DFT results

[DFT (r2SCAN)] solute S atom at the [1-10] symmetric tilt CSL boundary Σ27(115) in fcc Cu, substituting for Cu 0.3 Å from the boundary plane, one solute atom per 1.00 nm² (remark: this method missed its lab check): E_seg vs. substitutional solute in bulk Cu (E_seg < 0: segregation favored) = -0.31 eV
[RPBE] Ta at the coincidence interface of Cu(111) with bcc Ta(110), one solute atom per 0.78 nm², matched at 14:10 surface cells, rotated by 10.2°, Ta strained by 3.1% and -2.7% (remark: not checked against measurements; an idealized interface, with no sites tried inside the Ta): segregation energy at the most stable site, relative to a substitutional site in bulk Cu (negative = favorable segregation) = -0.76 eV
[DFT (r2SCAN)] Ta at the coincidence interface of Cu(111) with Ta-terminated WC-type TaN(0001), substituting for Cu 1.1 Å from the interface plane, one solute atom per 0.66 nm², matched at 4:3 surface cells, rotated by 30°, TaN strained by -0.6% and -0.6% (remark: not checked against measurements; an idealized interface, with no sites tried inside the TaN): E_seg vs. substitutional solute in bulk Cu (E_seg < 0: segregation favored) = -0.20 eV
[DFT (r2SCAN)] Co segregant at the N-terminated Cu(111)/TiN(111) coincidence interface, substituting for Cu 0.8 Å from the interface plane, one solute atom per 0.66 nm², matched at 4:3 surface cells, rotated by 30°, TiN strained by -2.4% and -2.4% (remark: not checked against measurements; an idealized interface, with no sites tried inside the TiN): E_seg vs. substitutional solute in bulk Cu (E_seg < 0: segregation favored) = -0.29 eV
[DFT (r2SCAN)] Ti at the coincidence interface of Cu(111) with N-terminated wurtzite AlN(000-1), substituting on the most open Cu site, one solute atom per 0.72 nm², matched at 13:9 surface cells, rotated by 13.9°, AlN strained by -2.2% and -2.2% (remark: not checked against measurements; an idealized interface, with no sites tried inside the AlN): E_seg vs. substitutional solute in bulk Cu (E_seg < 0: segregation favored) = -1.25 eV
[r2SCAN+rVV10] interfacial Mn in a coherent heterostructure of Cu(111) and two h-BN layers, substituting on the most open Cu site, one solute atom per 0.66 nm², matched at 1:1 surface cells, rotated by 0°, BN strained by 0.7% and 0.7% (remark: not checked against measurements; an idealized interface, with no sites tried inside the BN): E_seg vs. substitutional solute in bulk Cu (E_seg < 0: segregation favored) = -0.09 eV
[DFT (r2SCAN)] titanium at the coincidence-lattice interface of copper (111) with the oxygen-terminated (0001) face of α-quartz SiO2, one solute atom per 0.66 nm², matched at 4:1 surface cells, rotated by 0°, SiO2 strained by 2.8% and 2.8% (remark: not checked against measurements; an idealized interface, with no sites tried inside the SiO2): segregation energy at the most stable site, relative to a substitutional site in bulk Cu (negative = favorable segregation) = -3.41 eV
[DFT (r2SCAN)] Al-segregated Cu(111)/3C-SiC(-1-1-1) coincidence interface, C-terminated, substituting on the most open Cu site, one solute atom per 0.72 nm², matched at 13:9 surface cells, rotated by 13.9°, SiC strained by -1.4% and -1.4% (remark: not checked against measurements; an idealized interface, with no sites tried inside the SiC): E_seg vs. substitutional solute in bulk Cu (E_seg < 0: segregation favored) = -0.03 eV
[DFT (r2SCAN)] Cl at the coincidence interface of Cu(111) with β-Si3N4(0001), most stable interstitial site, one solute atom per 0.50 nm², matched at 9:1 surface cells, rotated by 0°, Si3N4 strained by -0.3% and -0.3% (remark: not checked against measurements; an idealized interface, with no sites tried inside the Si3N4): E_seg vs. substitutional solute in bulk Cu (E_seg < 0: segregation favored) = -0.55 eV
[DFT (r2SCAN)] P at the Cu(111)/Ta2N(0001) coincidence interface (trigonal Ta2N, Ta-terminated), substituting on the most compressed Cu site, one solute atom per 0.72 nm², matched at 13:9 surface cells, rotated by 13.9°, Ta2N strained by -1.2% and -1.2% (remark: not checked against measurements; an idealized interface, with no sites tried inside the Ta2N): E_seg vs. substitutional solute in bulk Cu (E_seg < 0: segregation favored) = -0.91 eV